Within PBEsol, a neutral P vacancy (site 4 of 7) in Al6BP7 (space group R3m) (56-atom cell) (remark: doubtful: the moment doesn't fit the electron count, so bands are partly filled on this k-mesh) is found to have a total magnetic moment per cell of 0.778 μB and a highest spin moment of any atom of 0.062 μB. The neutral In vacancy (V_In) in ordered Sc0.25In0.5Al0.25N (space group No. 38) (32-atom cell) was studied in r²SCAN, where its total magnetic moment per cell equals 3 μB and its highest spin moment of any atom equals 0.695 μB. Within r²SCAN+rVV10, Fe on the Zr site (Fe_Zr) in ZrV2O7 (zirconium vanadium oxide) (space group No. 205) (1 in 4) is found to have a total magnetic moment per cell of 4 μB and a highest spin moment of any atom of 3.221 μB. Within PBEsol, Mg on the Nb site (Mg_Nb) in M-GdNbO4 (1 in 4) is found to have a total magnetic moment per cell of 25 μB and a highest spin moment of any atom of 6.820 μB. Within r²SCAN+D3(BJ), a neutral H vacancy (site 4 of 4) in AgCN4H4 (space group P-1) (40-atom cell) is found to have a total magnetic moment per cell of 1 μB. Within r²SCAN+rVV10, a neutral Ar interstitial (Ar_i) in MnNiSe2 (manganese nickel selenide) (space group No. 164) (36-atom cell) (remark: doubtful: the cells may be in different spin or electronic states, so their differences needn't come from the stated change) is found to have a total magnetic moment per cell of 34.63 μB. Sn on the As site (Sn_As) in AsOF (space group No. 33) (1 in 8) was studied in rVV10, where its total magnetic moment per cell equals 1 μB and its highest spin moment of any atom equals 0.169 μB. Within r²SCAN+D3(BJ), the neutral Se vacancy (V_Se) (site 3 of 4) in ordered Hf0.6Zr0.4S1.2Se0.8 (space group No. 156) (45-atom cell) is found to have a total magnetic moment per cell of 1.958 μB and a highest spin moment of any atom of 0.309 μB. Zn on the Ga site (Zn_Ga) in ordered In0.25Ga0.25Al0.5P (space group No. 17) (1 in 4) was studied in PBEsol (remark: doubtful), where its total magnetic moment per cell equals 0.079 μB and its highest spin moment of any atom equals 0.011 μB. Within TASK, Co on the Zn site (Co_Zn) (site 2 of 3) in Zn2SiO4-V (1 in 8) is found to have a total magnetic moment per cell of 2.986 μB and a highest spin moment of any atom of 2.724 μB. A neutral Ti-on-Ta antisite (8-fold site) in MgTiTa2O8 (space group C2) (24-atom cell) was studied in SCAN+rVV10, where its total magnetic moment per cell equals 1 μB and its highest spin moment of any atom equals 0.115 μB. Al substituting for Si in HfSiO4 (space group I41/amd) (16.7% Al) was studied in r²SCAN, where its total magnetic moment per cell equals 0.919 μB and its highest spin moment of any atom equals 0.115 μB.